Formula; Case; Functional; Remark; Electric quadrupole interaction constant C_Q(⁶⁷Zn) [MHz]
amorphous-phase InGaZnO4; "Zn atom (bonded to 4 O; 2.48 Å from the defect) at interstitial H (charge -1; as a hydroxyl; nearest metals Zn at 2.5 Å, Ga at 2.6 Å, Ga at 2.6 Å, Zn at 2.7 Å and In at 3.0 Å)"; HSE06 on r2SCAN geometries; "such values missed their lab check; a learned potential made the glass; it may ionize in a larger cell; metals trap two of the electrons, and in HSE06 such forms are almost never as stable as charge +1; includes a lasting rearrangement of the glass"; 19.8